Task: estimate the r2SCAN result for the (001) surface of Pt8PdCu2 (space group C2/m) (11.8 Å film).
Answer: density of states within about 0.2 eV of the Fermi level 1.182 states/eV per atom

Q: What does LDA give for a (10-10) thin film of Ga2VZr6 (ca. 13 Å thick, in the ordered crystal's own setting, outermost Ga sites occupied by Sn)?
A: The density of states within about 0.2 eV of the Fermi level is 1.177 states/eV per atom.

Task: estimate the r2SCAN result for a (110) film of SrLa4Ag5 (about 8 Å thick, with Cd for the outermost Ag).
Answer: density of states within about 0.2 eV of the Fermi level 1.183 states/eV per atom

Task: estimate the r2SCAN result for the (10-11) Fe6MgGe6 surface (space group #191) (7.5 Å thick layer).
Answer: density of states within about 0.2 eV of the Fermi level 0.513 states/eV per atom, spin polarisation near the Fermi level -22.87 % and largest spin moment on one atom 2.781 μB

Task: estimate the PBEsol result for the (110) surface of V2FeGa (space group Ama2) (3.7 Å film).
Answer: density of states within about 0.2 eV of the Fermi level 1.026 states/eV per atom

Task: estimate the r2SCAN result for the (110) PtRh2 surface (space group #139) (9.5 Å thick layer).
Answer: density of states within about 0.2 eV of the Fermi level 1.709 states/eV per atom

Q: What does PBEsol give for Ru2V5 (space group #12)?
A: The density of states within about 0.2 eV of the Fermi level is 0.654 states/eV per atom, the shear modulus (Hill average) is 111.7 GPa, the Young's modulus (Hill average) is 291.5 GPa, the Poisson's ratio (Hill average) is 0.305, the longitudinal speed of sound in a polycrystal is 6.887 km/s and the transverse speed of sound in a polycrystal is 3.650 km/s.

Q: What does LDA (VWN) give for a (0001) thin film of Li (approx. thickness 15 Å, Mg instead of the outermost Li)?
A: The density of states within about 0.2 eV of the Fermi level is 0.532 states/eV per atom.

Q: What does r2SCAN give for AlAu2Ca2 (space group #15)?
A: The density of states within about 0.2 eV of the Fermi level is 0.521 states/eV per atom.

Q: What does r2SCAN+rVV10 give for the (110) surface of Nb5S2 (space group I4/mmm) (11.8 Å film)?
A: The density of states within about 0.2 eV of the Fermi level is 0.732 states/eV per atom.

Task: estimate the r2SCAN result for the (10-10) surface of MgScGa (space group P63/mmc) (12.3 Å film) (remark: doubtful).
Answer: density of states within about 0.2 eV of the Fermi level 0.785 states/eV per atom

Q: What does rMS-RPBEl give for the (111) Fe surface (space group #225) (5.9 Å thick layer)?
A: The density of states within about 0.2 eV of the Fermi level is 1.345 states/eV per atom and the spin polarisation near the Fermi level is -75.76 %.